Simulation summary

[r²SCAN-D4//ωB97X-D3(BJ)] the gas-phase ligand exchange AlH(CH3)2 + SiH(CH3)3 → AlH2(CH3) + Si(CH3)4 (remark: not checked against measurements): H(products) − H(reactants) at 298 K = -0.4 kJ/mol
[HISS] monoclinic gallium oxide, Se_{O} center, 4-coordinate O site, mean O–Ga bond length 2.01 Å, spin-only moments 0 μB (charge +6) and 1 μB (charge +5) (remark: it has rearranged away from the named sites; one charge is never the lowest (negative U); an unsure charge correction; such values missed their lab check): ΔE_rel at q = +6, initial geometry q = +5 = 2.53 eV, Huang–Rhys factor in charge state +6, starting from the geometry of charge state +5 = 44, effective phonon energy at charge +6, +6/+5 configuration coordinate = 55 meV, ΔE_rel at q = +5, initial geometry q = +6 = 2.25 eV, Huang–Rhys factor in charge state +5, starting from the geometry of charge state +6 = 64, effective phonon energy at charge +5, +6/+5 configuration coordinate = 32 meV
[PBEsol] N diffusion along the Σ17 (530)[001] symmetric tilt grain boundary in bcc Mo (remark: the same calculation in r2SCAN missed its lab check): relative energy of substitutional N, referenced to the most stable N state there = 1.21 eV, energy difference between interstitial N and the most stable state of N there = 0.00 eV
[transition-state theory on r²SCAN+rVV10] amorphous GeO2, reaction Ge-O + HCl → Ge-Cl + H-O of one molecule with one Ge-O bond, at one 1.75 Å bond picked for a low transition state, with the attacked Ge bonded to 4 O, and the leaving O to 2 Ge at an angle of 128° to the bond (remark: not checked against measurements; a learned potential made the glass; other bonds change too; the highest of 2 saddles; rough, as the saddle's unstable mode wasn't resolved; a higher saddle may lie on the way; no tunnelling or back reaction): log₁₀(k0/s⁻¹) at 900 °C, with the zero-point term absorbed into the prefactor k0 = 10.8
[HSE06] aluminum nitride, (Li_{Al}–Y_{Al}) defect complex, charge -1, spin 1/2, about Cs symmetry, nucleus: Y with 5 N at 2.15 to 2.70 Å, part of the defect, 2.16 Å from the atom with the most spin: net spin within the atom's Voronoi cell = 0.021 electrons, s-orbital spin population in the atom's PAW sphere = 0.001 electrons, local p-channel spin population (PAW-sphere projection) = 0.024 electrons, d-orbital spin population in the atom's PAW sphere = 0.023 electrons, f-electron spin density integrated over the atomic PAW sphere = 0.006 electrons
[r²SCAN with half a core hole] amorphous oxide with a metal composition of In:Ga:Zn = 1:2:1, O atom (neighbours Ga at 1.85 Å (which has 4 O), Zn at 1.91 Å (4 O), In at 2.18 Å (6 O)), quenched, defect-free, sample ID 8, 1 eV broadening applied, energy calibrant: measured ZnO peak (remark: not checked against measurements; a learned potential made the glass): σ_peak (O K-edge absorption, 1st of 3 peaks) = 1.11 Mb, O K-edge XANES peak height (absolute cross section, 2nd of 3 peaks) = 1.27 Mb, O K-edge absorption cross section at the 3rd of 3 peaks = 0.71 Mb
[HISS] rutile titanium dioxide (P4_2/mnm), Ir_{Ti} center, M_tot = 2 μ_B at q = +1, M_tot = 1 μ_B at q = 0 (remark: depends on the cell's size; the host also self-traps holes; such values missed their lab check): vertical emission energy for radiative hole capture at charge state 0 = 1.06 eV, E_opt (vertical), hole photoionization to the valence band from charge +1 = 2.66 eV
[harmonic transition-state theory on rev-vdW-DF2] the reaction Al(dmap)(CH3)2* → Al(dmap)(CH3)* + CH3* on Al-terminated Ni2Al3(10-11), dmap: 1-dimethylamino-2-propoxide (remark: this method missed its lab check on barriers; the saddle has no imaginary mode on a rigid slab): log10 of the forward rate coefficient in s⁻¹ at 200 °C = 8.5, log10 of the forward rate coefficient in s⁻¹ at 300 °C = 9.1, log10 of the forward rate coefficient in s⁻¹ at 400 °C = 9.5, log10 of the reverse rate coefficient in s⁻¹ per surface site at 300 °C, for unit coverages of the reacting species = 2.1, log10 of the probability of reaction per surface impingement from the gas at 300 °C = 0.0
[rev-vdW-DF2] bare Nb(110), ordered monolayer of the carboxylic acid C13H26O2 (R-COOH → RCOO* + ½ H2, R = dodecyl), 5.21 molecules per nm², 2 per cell (remark: not checked against measurements): bare-surface work function Φ0 = 4.68 eV
[HISS] B_Si–H near the SiO2-on-Si(001) interface, model 2, 8.0 angstroms inside the silicon from interface 1 (remark: one site in one model; shallow levels aren't counted): Fermi-level-independent charge state within the band gap of Si = 0.00 e
[PBEsol] a 3-atom Mn cluster on bare wurtzite ZnO(10-10), lowest form found, unreacted with the surface (remark: the same calculation in r2SCAN+rVV10 missed its lab check; rests on an intact structure that is metastable against reacting with the surface): per-atom atomisation energy of the adsorbed cluster into gas-phase atoms, leaving the clean slab = 2.68 eV
[LDA] perovskite GdScO3, (110) film at +2% biaxial strain, space group Pnma, pseudocubic axes a ≤ b (remark: not checked against measurements): cell parameter a = 3.885 Å, lattice parameter b = 3.885 Å, unit cell parameter c = 3.982 Å, cell volume divided by the number of formula units = 60.03 Å3, mean interoctahedral B–X–B bond angle = 141.1 degrees, maximum deviation of the cell angles from 90° = 2.9 degrees